Simulation summary

Pt<sub>2</sub>Ag<sub>3</sub>(0001) surface (R-3m)
functional: RPBE
remark: on (0001), next to Ag
RPBE energy barrier for dissociative chemisorption of O<sub>2</sub>(g): 1.51 eV
RPBE energy of the O<sub>2</sub> dissociation transition state relative to the gas-phase molecule and clean surface: 1.51 eV
DFT-RPBE energy of side-by-side O<sub>2</sub> dissociation products: 1.18 eV

CoPdPt<sub>2</sub>(1 0 2) surface (P4/mmm)
functional: RPBE
remark: on (102), nearest to Co
RPBE energy barrier for dissociative chemisorption of O<sub>2</sub>(g): 0.13 eV

Pd<sub>5</sub>AgAu<sub>3</sub>In(0 0 1) surface (C2/m)
functional: RPBE
remark: on the Pd3Au side of (001), nearest to Pd
RPBE energy barrier for dissociative chemisorption of O<sub>2</sub>(g): 0.86 eV
DFT-RPBE O<sub>2</sub> dissociation barrier relative to the adsorbed molecule: 1.04 eV
RPBE energy of the O<sub>2</sub> dissociation transition state relative to the gas-phase molecule and clean surface: 0.86 eV
DFT-RPBE energy of side-by-side O<sub>2</sub> dissociation products: -0.33 eV

CoPd<sub>2</sub>Pt<sub>2</sub>(0001) surface (R-3m)
functional: RPBE
remark: on the Pd side of (0001), next to Pd
RPBE energy barrier for dissociative chemisorption of O<sub>2</sub>(g): 0.54 eV
DFT-RPBE O<sub>2</sub> dissociation barrier relative to the adsorbed molecule: 0.83 eV
RPBE energy of the O<sub>2</sub> dissociation transition state relative to the gas-phase molecule and clean surface: 0.54 eV
DFT-RPBE energy of side-by-side O<sub>2</sub> dissociation products: -1.22 eV

Cu<sub>3</sub>P (tricopper phosphide) (I-43d), (1 0 0)-oriented surface
functional: RPBE
remark: on (100), nearest to Cu
RPBE energy barrier for dissociative chemisorption of O<sub>2</sub>(g): 0.01 eV

Ni<sub>3</sub>Pd<sub>2</sub>Au(0 0 1) surface (P-1)
functional: RPBE
remark: on the first side of (001), next to Au and Pd
RPBE energy barrier for dissociative chemisorption of O<sub>2</sub>(g): 0.92 eV
DFT-RPBE O<sub>2</sub> dissociation barrier relative to the adsorbed molecule: 1.16 eV
RPBE energy of the O<sub>2</sub> dissociation transition state relative to the gas-phase molecule and clean surface: 0.92 eV
DFT-RPBE energy of side-by-side O<sub>2</sub> dissociation products: 0.61 eV

Pt<sub>3</sub>CuAg<sub>2</sub>(0001) surface (P-3m1)
functional: RPBE
remark: on the Pt side of (0001), next to Pt
RPBE energy barrier for dissociative chemisorption of O<sub>2</sub>(g): 1.09 eV
RPBE energy of the O<sub>2</sub> dissociation transition state relative to the gas-phase molecule and clean surface: 1.09 eV
DFT-RPBE energy of side-by-side O<sub>2</sub> dissociation products: -0.64 eV

K<sub>2</sub>MgAu<sub>9</sub>(0 0 1) surface (P2/m)
functional: RPBE
remark: on the KAu side of (001), with the saddle 0.45 eV below the gas
RPBE energy barrier for dissociative chemisorption of O<sub>2</sub>(g): 0.00 eV

Pd<sub>2</sub>Pt<sub>2</sub>Cu<sub>5</sub>Au<sub>11</sub>(0 0 1) surface (C2/m)
functional: RPBE
remark: on (001), next to Au and Cu
RPBE energy barrier for dissociative chemisorption of O<sub>2</sub>(g): 1.52 eV
RPBE energy of the O<sub>2</sub> dissociation transition state relative to the gas-phase molecule and clean surface: 1.52 eV
DFT-RPBE energy of side-by-side O<sub>2</sub> dissociation products: 0.55 eV

1T-chromium diselenide(0001) surface
functional: RPBE
remark: on (0001), next to Se
RPBE energy barrier for dissociative chemisorption of O<sub>2</sub>(g): 1.51 eV
RPBE energy of the O<sub>2</sub> dissociation transition state relative to the gas-phase molecule and clean surface: 1.51 eV
DFT-RPBE energy of side-by-side O<sub>2</sub> dissociation products: 0.57 eV

domeykite (copper(I) arsenide), (1 1 0)-oriented surface
functional: RPBE
remark: on (110), with the saddle 0.20 eV below the gas
RPBE energy barrier for dissociative chemisorption of O<sub>2</sub>(g): 0.00 eV

Ni<sub>7</sub>Pd<sub>3</sub>Au<sub>2</sub>(0 0 1) surface (P-1)
functional: RPBE
remark: on (001), next to Ni
RPBE energy barrier for dissociative chemisorption of O<sub>2</sub>(g): 0.77 eV
DFT-RPBE O<sub>2</sub> dissociation barrier relative to the adsorbed molecule: 0.99 eV
RPBE energy of the O<sub>2</sub> dissociation transition state relative to the gas-phase molecule and clean surface: 0.77 eV